formula & symmetry & functional & remark & result \\
\hline
cubic Pt(111)/orthorhombic Ag$_3$PS$_4$(010) interface & - & r2SCAN+rVV10 & - & shortest film–substrate distance 2.25 Å; dipole-induced potential shift at the interface 0.597 eV \\
CdI2 on PbFI & - & HSE06 with r2SCAN's spin-orbit shift & - & calculated E$_g$(PbFI) 2.77 eV; calculated E$_g$(CdI$_2$) 3.12 eV \\
Ag(001) on Ta-ended TaN(0001) (tungsten carbide structure) & - & r2SCAN+rVV10 & - & interfacial work of separation 3.47 J m-2; W$_{adh}$ (upper limit 2 × metal surface energy) 2.59 J m-2; equilibrium wetting angle θ$_{eq}$ 0 deg; interface distance d$_{int}$ 2.33 Å \\
β-Ga$_2$O$_3$–β-AlIn$_{0.5}$Ga$_{0.5}$O$_3$ heterointerface, strained to β-In$_{0.25}$Ga$_{1.75}$O$_3$ (−201) & - & a dielectric-dependent hybrid+SOC & this method failed a lab check: barrier for holes & E$_v$(β-Ga$_2$O$_3$) - E$_v$(β-AlIn$_{0.5}$Ga$_{0.5}$O$_3$) -0.120 eV \\
cubic NdZn(110) contact to orthorhombic YBO$_3$(100) & - & r2SCAN+rVV10 with HSE06 band edges & this method failed a lab check: a barrier's change between two metals on one substrate; 4f levels left out & Schottky barrier height for electrons 2.18 eV; Schottky barrier height for holes 4.93 eV \\
Ca$_6$N$_3$ClF$_2$ & P-3m1, trigonal & r2SCAN & - & density 2.99 g/cm^3; E$_{hull}$ (compound itself excluded from the hull) 6 meV per atom; E$_{coh}$ per atom 4.61 eV atom⁻¹ \\
cubic NdPt$_2$(111)/rhombohedral PtCoO$_2$(0001) interface & - & r2SCAN+rVV10 & - & interfacial work of separation 5.23 J m-2; shortest film–substrate distance 2.69 Å; CPD -1.66 eV \\
R-3m Bi(0001) on R-3m Bi2Te3(0001) & - & r2SCAN+rVV10 & - & shortest film–substrate distance 3.65 Å; dipole-induced potential shift at the interface -0.404 eV \\
Cu$_3$SnTe$_4$ & I-42m, tetragonal & r2SCAN+rVV10 & - & average volume per atom 27.1 Å³ per atom \\
cubic ZnRh$_2$O$_4$(100)/cubic InP(100) interface, lattice match 2 & - & r2SCAN+rVV10 & - & shortest film–substrate distance 1.57 Å; dipole-induced potential shift at the interface -0.909 eV \\
SrFI on MoS2 & - & r2SCAN+rVV10 with HSE06 band edges & - & E$_c$(SrFI) - E$_c$(MoS$_2$) 2.39 eV \\
P63/mmc Mg(10-11) on R-3 BaSnF6(01-12) & - & r2SCAN+rVV10 with HSE06 band edges & this method failed a lab check: a barrier's change between two metals on one substrate & Schottky barrier height for electrons 0.260 eV; Schottky barrier height for holes 7.49 eV \\
Nb–InP(001) interface & - & r2SCAN & - & interfacial energy per unit area (γ$_{int}$) -0.581 J m-2 \\
Fm-3m Al(111) on P-3m1 MgBr2(0001) & - & r2SCAN+rVV10 with HSE06 band edges & this method failed a lab check: a barrier's change between two metals on one substrate & Schottky barrier height for electrons 1.47 eV; Schottky barrier height for holes 3.99 eV \\
InP–MgS heterointerface, strained to In$_{0.3125}$Ga$_{0.6875}$As (110) & - & HSE06+SOC & - & E$_v$(InP) - E$_v$(MgS) 2.07 eV; calculated E$_g$(InP) 1.43 eV; calculated E$_g$(MgS) 4.22 eV \\
rhombohedral RbYS$_2$(10-14)/cubic CdSe(110) heterojunction & - & r2SCAN+rVV10 with HSE06 band edges & - & E$_v$(RbYS$_2$) - E$_v$(CdSe) -0.0200 eV; E$_c$(RbYS$_2$) - E$_c$(CdSe) 1.81 eV \\